Computed values

- ZnSiN2 [P3m1]: DFT-LDA bulk modulus 198 GPa
- Sn₂HfTiO₆ [Amm2], fixed Pb₂HfTiO₆ cell: PBEsol+U hole effective mass (harmonic mean over directions) 0.514 m₀
- FeZn2F6 [P42/mnm]: r2SCAN meta-GGA total magnetic moment per atom 0.4 μB per atom
- KNaNiF₄ [I4mm]: vdW-DF-cx largest atomic spin magnetic moment 1.678 Bohr magnetons
- gallium telluride, two-dimensional crystal: PET-OMAD-S (machine-learned potential) (remark: without LO-TO splitting) highest phonon wavenumber at q = 0 (without LO–TO splitting) 276 cm^-1
- In3Al2P5 [R3m]: GFN1-xTB (tight binding) bulk modulus 68 GPa
- HfZr₂NbSi₄ [Pmm2]: DFT (PBE) (remark: doubtful: it includes the strain energy of another functional's geometry) formation enthalpy -0.5 eV/atom
- HfSn₃O₈ [Immm]: DFT (PBE) V/N 13 Å³/atom
- KNa₂PS₄ [I4̄2m], fixed KAg₂PS₄ cell: MACE-MPA-0 (machine-learned potential) stiffness matrix element C11 68.24 GPa, stiffness matrix element C12 41.51 GPa, stiffness matrix element C13 32.05 GPa, stiffness matrix element C33 24.06 GPa, stiffness matrix element C44 7.95 GPa
- fluorite-type PtGa2 [Fm-3m]: DFT (PBEsol) stiffness matrix element C44 29.63 GPa
- CaMn₂P₂ [P3̄m1], alternating spin-up and spin-down (112̄0) planes: DFT (PBEsol) V/N 16 Å³/atom
- titanium monosilicide [Cmmm], Cmmm symmetry prior to relaxation: DFT (PBE) theoretical band gap Eg 0.0 eV [expt.: TiSi (Pnma): band gap = 0 eV (metallic, no gap)]